Computed values

PBE0-D3(BJ)/SMD//B3LYP-D4 with 12 explicit outer waters gives the aqueous-phase deprotonation reaction [Y(C5H7O2)(H2O)6]²⁺ → [Y(C5H7O2)(OH)(H2O)5]⁺ + H⁺ (ligand, in any protonation state: acetylacetonate) (remark: the same calculation in ωB97M-V/SMD missed its lab check; the method's mean absolute error on like measurements is 2.2 log units) an acid dissociation constant (pKa) at 25 °C of 5.5.
ωB97M-V/SMD//B3LYP-D4 with 12 explicit outer waters gives the ionization equilibrium [Cd(C2H3O2)(H2O)5]⁺ ⇌ H⁺ + [Cd(C2H3O2)(OH)(H2O)3] + H2O in aqueous media (ligand, in any protonation state: acetate) (remark: this method missed its lab check; the method's mean absolute error on like measurements is 1.6 log units) an acid dissociation constant (pKa) at 25 °C of 9.3 and a Δ_rG⦵(25 °C) of 53.3 kJ/mol.
ωB97M-V/SMD//B3LYP-D4 with 12 explicit outer waters plus a DLPNO-CCSD(T) correction found without them gives the aqueous-phase deprotonation reaction [Zr(C3H3O4)(OH)(H2O)4]²⁺ → [Zr(C3H2O4)(OH)(H2O)4]⁺ + H⁺ (ligand, in any protonation state: malonate) (remark: the same calculation in ωB97M-V/SMD missed its lab check; the method's mean absolute error on like measurements is 1.9 log units) an acid dissociation constant (pKa) at 25 °C of -1.5.
PBE0-D3(BJ)/SMD//B3LYP-D4 with no outer waters and a literature proton hydration energy gives the deprotonation of [Pt(C2O4)(H2O)2] to [Pt(C2O4)(OH)(H2O)]⁻ and H⁺ in aqueous solution (ligand, in any protonation state: oxalate) (remark: the same calculation in ωB97M-V/SMD missed its lab check; the method's mean absolute error on like measurements is 4.1 log units) an acid dissociation constant (pKa) at 25 °C of 4.5.
r²SCAN-D4/SMD//B3LYP-D4 with 12 explicit outer waters gives the deprotonation of [Ag(C2HO4)(H2O)2] to [Ag(C2O4)(H2O)2]⁻ and H⁺ in aqueous solution (ligand, in any protonation state: oxalate) (remark: the same calculation in ωB97M-V/SMD missed its lab check; the method's mean absolute error on like measurements is 2.6 log units) an acid dissociation constant (pKa) at 25 °C of 1.6.